Calculated properties

We ran DFT (r2SCAN) on Ba3Cr2MoO9 [P63/mmc, #194] and found that its K_0 is 141 GPa. When Ca2RhIrO6 [C2/m, #12] (u: 1.0, j: 0.1, double counting: fixed, bands: r2scan, kelvin: 600) is calculated with r²SCAN+DMFT at 600 K with U = 1 eV, J = 0.1 eV and a fixed double counting, paramagnetic, the DMFT gap in the paramagnetic phase is 0.0 eV, the DMFT mass enhancement is 1.01, the largest long-lived local moment along one axis in paramagnetic DMFT is 0.11 Bohr magnetons and the largest DMFT instantaneous local moment m_inst along the spin quantisation axis is 1.14 Bohr magnetons. When Cr2B3 [Cmcm, #63] is calculated with DFT (r2SCAN), the G-modulus is 185 GPa and the E is 431 GPa. We ran r²SCAN+DMFT at 600 K on NiV2Te2O10 [P-1, #2] and found that its magnetic-ion contribution to the states at the poorer edge of the DMFT gap (0 if there is no gap or a wide band sets it) is 1 %. When Ti5In4Ga [P4/mmm] is calculated with DFT (r2SCAN), the enthalpy of formation is -0.31 eV per atom. We ran DFT (r2SCAN) on the (010) surface of BaCo5As3 [Cmcm] and found that its E_surf is 1.01 J/m². We ran r²SCAN+rVV10 on AgGaTeSe [I212121, #24] and found that its density is 5.85 g/cm3, its E_compound − E_competing phases is 14 meV atom⁻¹ and its cohesive energy is 3.23 eV per atom. When Sc6Ni2Si [P-62m] is calculated with DFT (r2SCAN), the H2 uptake by weight in the first reaction step is 0.16 %.